DFT results

According to rev-vdW-DF2, CH3C(CH)C(CH2)CH2* on Ru(10-15) has a d_min(C–Ru), adsorbate C to surface Ru of 2.06 Å, a C–H bond length in the adsorbate of 1.15 Å and a longest C-C bond length in the adsorbate of 1.52 Å.